HAlO2 (space group Cmc21) (+1.6% biaxial strain in the (010) plane, other dimensions held) was studied in PBE+D3(BJ) (remark: doubtful), where its hole effective mass (harmonic mean over directions) equals 1.121 m_e.
Within DFT-PBEsol, Pb3TiZr2O9 (space group Cmmm) (at 6 GPa) (remark: doubtful) is found to have an electron effective mass m* of 0.62 m_e.
PbSi₃C₃Sn (space group #156) was studied in DFT (LDA), where its density of states N(E) averaged over approximately EF ± 0.2 eV equals 0.218 states/eV per atom.
Cd2SSe (space group R3m) was studied in DFT (LDA), where its frequency of the lowest Γ-point optical mode (negative values denote imaginary frequencies) equals 35.48 cm⁻¹.
Within DFT-r2SCAN, HfSnS₂Se₂ (space group #156) (pressure: 1 GPa) is found to have a theoretical minimum direct band gap of 1.611 eV.
Within DFT-PBEsol, RuVO₄ (space group #65) (biaxial ε∥ = -1.5%, (001) plane) is found to have a longest V bond length in the first coordination shell of 1.888 Å and a (001) out-of-plane strain of 1.715 %.
Within DFT-PBE, W₃Re (space group #10) ((001) plane strained biaxially by +2%, remaining dimensions unchanged) is found to have a density of states N(E) averaged over approximately EF ± 0.2 eV of 0.752 states/eV per atom, a mean Fermi speed of 5.711 10⁵ m/s, a strain energy of 27.21 meV atom⁻¹ and an average in-plane normal stress (+ tensile, − compressive) of 13.09 GPa.
Within DFT-PBEsol, NaGaTe₂ (space group #140) (cell parameters taken from NaInTe₂) is found to have a C33 of 60.17 GPa, a C44 of 3.35 GPa and a ν_VRH of 0.359.